DFT results

r2SCAN run on NaBO2 [R-3c], temperature: 300 finished: phonon thermal conductivity κph in the direction where it is highest, from the Boltzmann equation with r2SCAN at 300 K = 1.29 W/(m·K), Tr(κL)/3 of the isotopically pure material at 300 K (BTE, r2SCAN functional) = 1.31 W/(m·K), 4-phonon to total scattering rate ratio for heat-carrying modes (phonon BTE, r2SCAN, 300 K) = 20.0 %, mean free path above which phonons carry half of the heat at 300 K (Boltzmann transport, r²SCAN) = 4.1 nm, lattice contribution to the thermal conductivity along a at 300 K (Boltzmann transport, r2SCAN functional) = 1.29 W/(m·K), r2SCAN lattice thermal conductivity κL in the b direction at 300 K from the phonon Boltzmann equation = 1.29 W/(m·K)
r²SCAN+rVV10 run on SnPtS4 [R-3m] finished: compression modulus = 44 GPa